{"formula": "RuCo3GeSi3", "sg": "R3", "xc": "DFT (PBE)", "net magnetization [Bohr magnetons per atom]": 0.12}
{"formula": "tetragonal Ba2TiSnO6", "sg": "P4/mmm, #123", "xc": "SCAN", "ΔH_f [eV/atom]": -3.00}